Calculated properties

Task: estimate the DFT-LDA result for AsB5P2Sb2 in P1 (P1 atomic arrangement with 44% mixed pairs) (remark: doubtful: it includes the strain energy of another functional's geometry).
Answer: formation energy 0.01 eV/atom

Task: estimate the DFT (PBEsol) result for Cd4Ge2La2Ni in I4/mmm.
Answer: formation energy -0.40 eV/atom

Q: What does PET-MAD-S 1.6 (machine-learned potential) give for LaGa in Pm-3m?
A: The formation energy is -0.60 eV/atom.

Q: What does DFT (PBEsol) give for Al2Ni3Y in Cmmm?
A: The formation energy is -0.59 eV/atom.

Task: estimate the DFT-LDA result for ordered HfSi0.5Ge0.5O4 in I-4m2 (remark: doubtful: it includes the strain energy of another functional's geometry).
Answer: formation energy -3.29 eV/atom

Q: What does RPA@r²SCAN give for InS2Sc in P-3m1?
A: The formation energy is -1.55 eV/atom.

Q: What does PET-OMat-S (machine-learned potential) give for Cu2GeMgSe4 in I-4?
A: The formation energy is -0.48 eV/atom.

Task: estimate the DFT (PBEsol) result for Bi2RuTiO6 in R-3m.
Answer: formation energy -1.52 eV/atom

Q: What does rev-vdW-DF2 give for ordered Nb0.5Ta0.5S0.25Se1.75 in P3m1?
A: The formation energy is -0.87 eV/atom.

Q: What does r2SCAN meta-GGA give for CoMnNi3 in I4mm?
A: The formation energy is -0.05 eV/atom.

Task: estimate the PET-MAD-S 1.6 (machine-learned potential) result for ordered CdS0.75Te0.25 in Cmmm.
Answer: formation energy -0.61 eV/atom

Task: estimate the DFT-LDA result for CN4Nb5 in R-3m.
Answer: formation energy -1.27 eV/atom